First-principles data

methyl-terminated amorphous SiO2 with residual OH (2.8 Si-CH3 and 1.4 OH per nm²), a model of SiOCH, tricarbonyl(trimethylenemethane)ruthenium adsorbed on a full inhibitor layer of 1,3-diisopropylimidazol-2-ylidene (bound by IiPr + H* → C9H17N2*; 0.7 per nm²), in-plane cell area 1.45 nm² by r2SCAN+rVV10 (remark: one patch of a glass that a learned potential made; the slab may have a lower form) → shortest distance from the molecule's C to the surface's H 2.65 Å, height of the precursor's Ru above the undisturbed layer's top heavy atom 0.6 Å, net Bader charge of the adsorbed molecule 0.00 e